Calculated properties

formula  symmetry  case  method  bulk modulus [GPa]
triclinic C26H12Se8  #2  -  PET-MAD-S 1.6+D3(BJ) (machine-learned potential)  10
LiLuRhSb  F-43m  on the lattice of LiScRhSb  PBEsol  146
tetragonal CaCoNiSi2  #131  -  MACE-MPA-0 (machine-learned potential)  98
orthorhombic CoPdSi2  #26  -  MACE-MPA-0 (machine-learned potential)  159